compound & case & functional & remark & infrared intensity per cell for polarization perpendicular to the surface [km/mol] \\
\hline
alpha-cristobalite SiO₂ (101) surface carrying 4.9 × 10¹⁴ single silanols/cm² & band of the symmetric C-H stretch of CH3 bonded to C (one mode per cell) at the reacting site after the step O-H* + Si(nPr)(OMe)3 → O-Si(nPr)(OMe)2* + MeOH, 1.6 nm² cell & PBEsol & not checked against measurements; the product may have lower forms & 0.1 \\
hydroxylated α-Al₂O₃(0001) with a bridging OH density of 15.3 nm⁻² & band of the Al-O stretch of OH bonded to two Al (4 modes per cell) at the reacting site after the step O-H* + MoOCl4 → O-MoOCl3* + HCl, 1.4 nm² cell & r²SCAN+rVV10 & not checked against measurements; the product may have lower forms; less sure, as it couples to atoms that were held & 11 \\
bare Rh(111) & band of the antisymmetric C-H stretch of CH3 bonded to O (2 modes per cell) at the reacting site before the step OMe* + H* → MeOH (earlier: MeOH dissociates at a bond to H), 1.0 nm² cell & rev-vdW-DF2 & not checked against measurements & 0.0 \\
clean Ir(111) & band of the bend of CH bonded to two C, Ir and Pt (mixed with the C-C stretch of CH bonded to two C, Ir and Pt; C-C stretch of C bonded to three C and Pt; the highest in wavenumber of 5 such; one mode per cell) at the reacting site after the step Pt(MeCp)Me3 → C9H15Pt* + H* (Pt(MeCp)Me3 dissociates at a C-H bond of the ring's methyl), 1.0 nm² cell & rev-vdW-DF2 & not checked against measurements; the product may have lower forms & 0.0 \\
clean Ru(0001) & band of the antisymmetric deformation of CH3 bonded to three Ru (2 modes per cell) at the reacting site after the step AlMe2(OiPr) → AlMe(OiPr)* + Me*, 1.0 nm² cell & PBEsol & not checked against measurements; the product may have lower forms & 0.1 \\
clean Mo(110) & band of the twist of CH2 bonded to C and three Mo (mixed with the twist of CH2 bonded to C and two Mo; one mode per cell) at the reacting site after the step Et* → CH2=CH2* + H* (earlier: Et is adsorbed alone), 1.1 nm² cell & r²SCAN+rVV10 & not checked against measurements; the product may have lower forms & 0.9 \\
Si(110) surface with all other sites capped by H & band of the rock of SiH3 bonded to Si (mixed with the rock of SiH2 bonded to two Si; 2 modes per cell) at the reacting site before the step Si2H5* → SiH* + SiH4(g) (at two bonded surface atoms (Si-Si2H5 and Si-H)), 1.3 nm² cell & r²SCAN+rVV10 & not checked against measurements & 15 \\
β-Si₃N₄(0001) functionalized with NH₂ at 6.0/nm² and NH at 6.0/nm² & band of the N-H stretch of hydrogen-bonded NH bonded to two Si (the higher in wavenumber of 2 such; one mode per cell) at the reacting site after the step N-H* + SiCl4 → N-SiCl3* + HCl, 1.5 nm² cell & r²SCAN+rVV10 & not checked against measurements; the product may have lower forms & 16 \\
TiN(111) with a full layer of O where the next N would be and H on 1/3 of those O & band of the rock of CH3 bonded to Si (the 3rd highest in wavenumber of 3 such; one mode per cell) at the reacting site after the step O-H* + SiMe3(NMe2) → O-SiMe3* + HNMe2, 0.9 nm² cell & PBEsol & not checked against measurements; an idealized termination; the product may have lower forms & 0.0 \\
amorphous InGaZnO₄ with 6.9 OH/nm² & band of the O-H stretch of weakly hydrogen-bonded OH bonded to Ga (one mode per cell) at the reacting site after the step O-H* + AlMe3 → O-AlMe2* + CH4, 1.2 nm² cell & r²SCAN+rVV10 & not checked against measurements; one small patch, and a learned potential made the glass; the product may have lower forms & 17 \\
Ge(111) slab with a single H atom adsorbed on every top-layer atom & band of the bend of GeH bonded to three Ge (8 modes per cell) at the reacting site after the step Ge-H* + Hf(NMe2)4 → Ge-Hf(NMe2)3* + HNMe2, 1.2 nm² cell & PBEsol & not checked against measurements; the product may have lower forms & 0.1 \\
OH-covered monoclinic HfO₂(1̄11) (2.3 terminal OH nm⁻², 2.3 bridging OH nm⁻²) & band of the wag of CH2 bonded to C and Ga (mixed with the rock of CH3 bonded to C; 2 modes per cell) at the reacting site after the step O-H* + GaEt3 → O-GaEt2* + C2H6, 1.3 nm² cell & r²SCAN+rVV10 & not checked against measurements; the product may have lower forms & 0.4 \\